Crystal & Symmetry & Case & Functional & Remark & Result \\
\hline
Al2 Ga1 In1 O6 & R3 & neutral gallium vacancy (V$_{\mathrm{Ga}}$), 40-atom cell & SCAN & - & net spin moment of the cell 3 μB; largest spin moment on one atom 0.484 μB \\
In3GaAl2P6 & P3m1 & Sn substituting for P (site 4 of 6), 4.17% Sn & PBEsol & doubtful: the moment doesn't fit the electron count, so bands are partly filled on this k-mesh & net spin moment of the cell 0.556 μB; largest spin moment on one atom 0.128 μB \\
W$_2$Mo$_2$SSe$_7$ & P3m1, #156 & niobium on the tungsten site (site 2 of 2), on 1 of 6 sublattice sites & HSEsol & doubtful & net spin moment of the cell 0.500 μB; largest spin moment on one atom 0.139 μB \\
wurtzite AlN & - & neutral nitrogen-site vacancy, 36-atom simulation cell, -0.5% equibiaxial strain parallel to (0001) & PBEsol & - & net spin moment of the cell 0.999 μB; largest spin moment on one atom 0.070 μB \\
Ge$_3$Si$_3$N$_8$ & Pm, #6 & neutral silicon-site vacancy (site 1 of 3), 28-site supercell & PBE & - & net spin moment of the cell 4 μB \\
Ag$_3$AsS$_3$ & R3c, #161 & silicon on the arsenic site, on 1 of 4 sublattice sites & PBEsol & - & net spin moment of the cell 0.919 μB; largest spin moment on one atom 0.114 μB \\
LiNbO3-type LiTaO$_3$ & - & lead on the lithium site, on 1 of 8 sublattice sites & BLYP & doubtful & net spin moment of the cell 0.024 μB; largest spin moment on one atom 0.005 μB \\
anatase TiO$_2$ & I4$_1$/amd, #141 & nitrogen on the oxygen site, doped with 5% nitrogen and biaxially strained by +2.4% in the (001) plane & PBE & - & net spin moment of the cell 1 μB \\
tetragonal BaTiO$_3$ & P4mm, #99 & neutral titanium-site vacancy, 30-site supercell & PBEsol & - & net spin moment of the cell 3.998 μB; largest spin moment on one atom 0.369 μB \\
WMoTe$_4$ & P$\bar{6}$m2, #187 & scandium on the molybdenum site, on 1 of 4 sublattice sites & PBE & doubtful: the moment doesn't fit the electron count, so bands are partly filled on this k-mesh & net spin moment of the cell 0.896 μB; largest spin moment on one atom 0.246 μB \\
GaAlP$_2$ & P3m1, #156 & silicon on the gallium site, on 1 of 9 sublattice sites & PBE+D3(BJ) & doubtful & net spin moment of the cell 0.010 μB; largest spin moment on one atom 0.001 μB \\
GaN & I-4m2 & C substituting for N, under -2.4% of biaxial strain in the (001) plane, 1 in 16 & r²SCAN & doubtful: the moment doesn't fit the electron count, so bands are partly filled on this k-mesh & net spin moment of the cell 0.750 μB; largest spin moment on one atom 0.179 μB \\
KNaSe & F$\bar{4}$3m, #216 & strontium on the potassium site, 25% Sr doping & PBE & doubtful & net spin moment of the cell 0.482 μB; largest spin moment on one atom 0.013 μB \\
Ge$_3$Si & P$\bar{4}$m2, #115 & neutral germanium-site vacancy (next to 2 Ge and 2 Si), 32-site supercell & PBE & doubtful & net spin moment of the cell 0.369 μB; largest spin moment on one atom 0.043 μB \\
β-Ge$_3$N$_4$ & - & bismuth on the germanium site, on 1 of 12 sublattice sites & PBE & doubtful & net spin moment of the cell 0.333 μB; largest spin moment on one atom 0.061 μB \\
WMo$_3$Se$_8$ & P$\bar{6}$m2, #187 & indium on the molybdenum site (site 1 of 2), on 1 of 9 sublattice sites & r2SCAN+D3(BJ) & doubtful: the moment doesn't fit the electron count, so bands are partly filled on this k-mesh & net spin moment of the cell 0.740 μB; largest spin moment on one atom 0.243 μB \\